Simulation summary

Within DFT-PBEsol, a substitutional Ni impurity at the Fe site (Ni_{Fe}) (site 2 of 2) in Al4Fe3Mn (P4/mmm, no. 123) (1 out of 12) is found to have a substitutional energy of -0.76 eV. Within PBEsol+D3(BJ), a substitutional Hg impurity at the Cd site (Hg_{Cd}) (site 2 of 3) in ordered Mg0.125Cd0.875S (P3m1, no. 156) (1 out of 14) (remark: doubtful: it includes the strain energy of another functional's geometry) is found to have a substitutional energy of 0.83 eV. A substitutional Cd impurity at the Zn site (Cd_{Zn}) in Ga2ZnIr3 (P4/mmm, no. 123) (1 out of 4) was studied in PET-OMat-S (machine-learned potential), where its substitutional energy equals 1.10 eV. A substitutional Cu impurity at the Cr site (Cu_{Cr}) in AlCr6P (Pm-3, no. 200) (1 out of 24) was studied in DFT-r2SCAN, where its substitutional energy equals 1.51 eV. A substitutional Ge impurity at the Si site (Ge_{Si}) in Ag2BeSiS4 (I-4, no. 82) (1 out of 5) was studied in mBEEF (remark: doubtful: it includes the strain energy of another functional's geometry), where its substitutional energy equals 1.04 eV. Within DFT-HSE06, a substitutional Cd impurity at the Al site (Cd_{Al}) (site 2 of 3) in Al3Ga3ScN7 (Cm, no. 8) (1 out of 9) is found to have a substitutional energy of 6.04 eV. Within DFT-r2SCAN, a substitutional Ir impurity at the Co site (Ir_{Co}) in Co4TaZr (F-43m, no. 216) (1 out of 16) is found to have a substitutional energy of -0.97 eV. Na substituting for Zr in ZrTiIr2Co2Zn2 (P-4m2) (1 in 4) was studied in r2SCAN+SOC (remark: doubtful: it includes the strain energy of another functional's geometry), where its substitutional energy equals 4.15 eV. Within DFT-r2SCAN, a substitutional Ga impurity at the Ta site (Ga_{Ta}) in PdTa (P4/nmm, no. 129) (1 out of 16) is found to have a substitutional energy of -0.21 eV. A substitutional Pb impurity at the Bi site (Pb_{Bi}) in Al2BiLaO6 (R3, no. 146) (1 out of 4) was studied in SevenNet-l3i5 (machine-learned potential), where its substitutional energy equals 0.97 eV. A substitutional vanadium impurity at the Ti site in Zn3Ti3N (Fd-3m, no. 227) (1 out of 12) was studied in optPBE-vdW, where its substitutional energy equals 0.64 eV. Within DFT-PBEsol, a substitutional In impurity at the Rh site (In_{Rh}) in RhSrPF (P4/nmm, no. 129) (1 out of 8) is found to have a substitutional energy of 2.62 eV. Within DFT-PBEsol, P substituting for S (5-fold site) in CrV2S4 (P-1) (1 in 16) is found to have a substitutional energy of 0.88 eV. Within DFT-HSE06, Al substituting for Nb in NbAu2 (P6/mmm) (1 in 9) (remark: doubtful: it includes the strain energy of another functional's geometry) is found to have a substitutional energy of 0.70 eV. A substitutional Al impurity at the Zn site (Al_{Zn}) in SnInZn (F-43m, no. 216) (1 out of 8) was studied in DFT-r2SCAN, where its substitutional energy equals 0.18 eV. A substitutional P impurity at the O site (P_{O}) (site 2 of 3) in SnHf2Pb3O9 (P3m1, no. 156) (1 out of 18) was studied in DFT-PBEsol, where its substitutional energy equals 5.42 eV. A substitutional Ge impurity at the As site (Ge_{As}) (site 6 of 6) in Al7PAs6 (Cm, no. 8) (1 out of 18) was studied in DFT-r2SCAN, where its substitutional energy equals 2.29 eV. A substitutional Sr impurity at the K site (Sr_{K}) (site 2 of 2) in BiInK2Cl6 (R3, no. 146) (1 out of 8) was studied in r2SCAN+D3(BJ), where its substitutional energy equals -0.36 eV. A substitutional Sb impurity at the Mg site (Sb_{Mg}) in Zn3MgSSe3 (Cm, no. 8) (1 out of 4) was studied in DFT-r2SCAN, where its substitutional energy equals 4.58 eV. A substitutional Ag impurity at the Si site (Ag_{Si}) in Ru2Si (Pnma, no. 62) (1 out of 8) was studied in DFT-PBEsol, where its substitutional energy equals 4.11 eV. Pb substituting for Ge in GeSb4Se4 (P-3m1) (1 in 4) was studied in r2SCAN+rVV10, where its substitutional energy equals -0.87 eV. Within PET-OMat-S (machine-learned potential), Li substituting for Fe in Co2FeAl (Fm-3m) (1 in 8) is found to have a substitutional energy of 0.66 eV. Within DFT-HSE06, a substitutional Mn atom (Mn_{Ru}) in hcp Ru (P63/mmc, no. 194) (1 out of 36) is found to have a substitutional energy of 2.26 eV. Within DFT-r2SCAN, a substitutional Y impurity at the Zr site (Y_{Zr}) in Al3PdZr2 (R-3m, no. 166) (1 out of 8) is found to have a substitutional energy of 0.30 eV.